First-principles data

Na2SrCd2 [I4/mmm] by r²SCAN → nearest-neighbour Cd–Cd distance 2.86 angstrom, d$_{NN}$(Na–Cd) 3.25 angstrom, d$_{NN}$(Sr–Cd) 3.57 angstrom
PdZr2Se6 [C2/m] by r2SCAN+rVV10 → d$_{NN}$(Pd–Se) 2.44 angstrom, d$_{NN}$(Zr–Se) 2.69 angstrom
BiAlO$_{3}$ (bismuth aluminum oxide) [R$\bar{3}$, No. 148] by r2SCAN+rVV10 → d$_{NN}$(Al–O) 1.89 angstrom, d$_{NN}$(Bi–O) 2.08 angstrom
YScC (yttrium scandium carbide) [P2$_{1}$/m, No. 11] by r2SCAN+rVV10 → d$_{NN}$(Sc–C) 2.29 angstrom, d$_{NN}$(Y–C) 2.46 angstrom
BiTiNbO$_{6}$ (bismuth titanium niobium oxide) [P1, No. 1] by r²SCAN → d$_{NN}$(Ti–O) 1.82 angstrom, d$_{NN}$(Nb–O) 1.85 angstrom, d$_{NN}$(Bi–O) 2.18 angstrom
strontium thiocyanate [C2/c, No. 15] by r²SCAN → d$_{NN}$(C–N) 1.18 angstrom, d$_{NN}$(C–S) 1.62 angstrom, d$_{NN}$(Sr–N) 2.67 angstrom
UNi$_{2}$B$_{2}$C [I4/mmm, No. 139] by r²SCAN → d$_{NN}$(B–C) 1.51 angstrom, d$_{NN}$(Ni–B) 2.07 angstrom, d$_{NN}$(U–C) 2.49 angstrom
CuPdF$_{6}$ (copper palladium fluoride) [P$\bar{1}$, No. 2] by r²SCAN → d$_{NN}$(Cu–F) 1.89 angstrom, d$_{NN}$(Pd–F) 1.91 angstrom
CaPd$_{3}$V$_{4}$O$_{12}$ (calcium palladium vanadium oxide) [R$\bar{3}$, No. 148] by r2SCAN+U → d$_{NN}$(V–O) 1.88 angstrom, d$_{NN}$(Pd–O) 2.03 angstrom, d$_{NN}$(Ca–O) 2.54 angstrom
barium metaniobate [Pbam, No. 55] by r²SCAN → d$_{NN}$(Nb–O) 1.87 angstrom, d$_{NN}$(Ba–O) 2.73 angstrom
alpha-zinc pyrovanadate by r²SCAN → d$_{NN}$(V–O) 1.66 angstrom, d$_{NN}$(Zn–O) 1.94 angstrom
ZnSbO$_{2}$Cl [P2$_{1}$/m, No. 11] by r2SCAN+rVV10 → d$_{NN}$(Sb–O) 2.02 angstrom, d$_{NN}$(Zn–O) 2.02 angstrom, d$_{NN}$(Zn–Cl) 2.26 angstrom
Mg2HgTe3 [Cc] by r2SCAN+rVV10 → d$_{NN}$(Mg–Te) 2.78 angstrom, d$_{NN}$(Hg–Te) 2.83 angstrom
Sn$_{6}$SiO$_{8}$ [P6$_{3}$mc, No. 186] by r²SCAN → d$_{NN}$(Si–O) 1.65 angstrom, d$_{NN}$(Sn–O) 2.06 angstrom
beta-barium metaborate by r²SCAN → d$_{NN}$(B–O) 1.32 angstrom, d$_{NN}$(Ba–O) 2.63 angstrom
Y3MoO7 [C2221] by r2SCAN+U → d$_{NN}$(Mo–O) 1.92 angstrom, d$_{NN}$(Y–O) 2.20 angstrom
ZrP2O7 [Pa-3] by r²SCAN → d$_{NN}$(P–O) 1.51 angstrom, d$_{NN}$(Zr–O) 2.07 angstrom
defect chalcopyrite zinc gallium sulfide by r²SCAN → d$_{NN}$(Ga–S) 2.28 angstrom, d$_{NN}$(Zn–S) 2.34 angstrom
Y$_{3}$CuO$_{6}$ (yttrium copper oxide) [P$\bar{1}$, No. 2] by r²SCAN → d$_{NN}$(Cu–O) 1.83 angstrom, d$_{NN}$(Y–O) 2.20 angstrom
dibarium trisilicate [P2$_{1}$/c, No. 14] by r²SCAN → d$_{NN}$(Si–O) 1.58 angstrom, d$_{NN}$(Ba–O) 2.65 angstrom
ScAt$_{3}$ [C2/m, No. 12] by r2SCAN+rVV10 → d$_{NN}$(Sc–At) 2.97 angstrom
GaSnSe$_{3}$ (gallium tin selenide) [Cmc2$_{1}$, No. 36] by r2SCAN+rVV10 → d$_{NN}$(Ga–Se) 2.38 angstrom, d$_{NN}$(Sn–Se) 2.76 angstrom
PdNF [P-1] by r2SCAN+rVV10 → nearest-neighbour N–N distance 1.11 angstrom, d$_{NN}$(Pd–N) 1.89 angstrom, d$_{NN}$(Pd–F) 1.99 angstrom
CuMg$_{9}$O$_{10}$ (copper magnesium oxide) [C2/m, No. 12] by r²SCAN → d$_{NN}$(Cu–O) 2.03 angstrom, d$_{NN}$(Mg–O) 2.04 angstrom